Computed values

With r²SCAN, we obtain for Zr3AuAl3Si2 (space group P-62m) a density of states at the Fermi energy of 0.58 per eV per atom.

Calculations on Zr$_4$AlSi (space group I422) with r²SCAN yield a density of states at the Fermi energy of 0.75 per eV per atom.

Calculations on YCu3O4 (space group Pm-3n) with r²SCAN+U yield a density of states at the Fermi energy of 0.22 per eV per atom.

With r²SCAN, we obtain for BaSrSn3 (space group Cmcm) a density of states at the Fermi energy of 0.34 per eV per atom.